Crystal & Space group & Case & Functional & Remark & Result \\
\hline
Li2AuCu3 & P4/mmm & - & optPBE-vdW & without LO-TO splitting & highest Γ-point phonon frequency 414 cm-1 \\
Ti2N2Se & P-3m1 & - & WC & doubtful: it includes the strain energy of another functional's geometry & formation energy -1.4 eV per atom \\
SrCaAg4 & Cm & - & SevenNet-l3i5 (machine-learned potential) & - & average volume per atom 25 Å³ per atom \\
Ga2 S1 Te1 & #186 & at 2 GPa & LDA & - & average volume per atom 23 Å³ per atom \\
W4Ru & I4/mmm & - & MACE-MPA-0 (machine-learned potential) & - & lowest zone-center optical phonon frequency (negative if imaginary) 82.48 cm-1 \\
Cs1 Nd1 Se2 & #166 & - & PBEsol & - & maximum local spin moment 2.950 Bohr magnetons \\
Al4 Fe1 Mn3 & #123 & - & PBEsol & without LO-TO splitting & highest Γ-point phonon frequency 366 cm-1 \\
Al4 As4 B1 Sb1 & #44 & at 6 GPa & r2SCAN & - & lowest zone-center optical phonon frequency (negative if imaginary) 71.26 cm-1; direction-averaged optical dielectric constant 9.066; polarization-averaged long-wavelength refractive index 3.011 \\
S3 Se1 Te2 Zn6 & #156 & - & MGGAC & - & computed minimum direct band gap 1.371 eV \\
Mo1 S3 Se5 W3 & #156 & - & HSE06+D3(BJ) & - & lowest zone-center optical phonon frequency (negative if imaginary) 22.95 cm-1 \\
In2ScAlO6 & R-3 & - & PBEsol & - & m_h* (harmonic average over directions) 2.090 m_e; G_H 87.89 GPa; polycrystalline Young's modulus (Hill) 221.9 GPa; elastic modulus C11 337.3 GPa; elastic modulus C12 134.0 GPa \\
Ba1 La1 Te2 & #166 & - & r2SCAN & - & unit cell dimension a 4.728 Å; unit-cell edge length c 23.77 Å; ρ 5.753 g cm⁻³; avg. NN distance r_NN 3.329 Å; minimum first-shell distance around La 3.282 Å; longest La–neighbour distance in the first coordination sphere 3.282 Å \\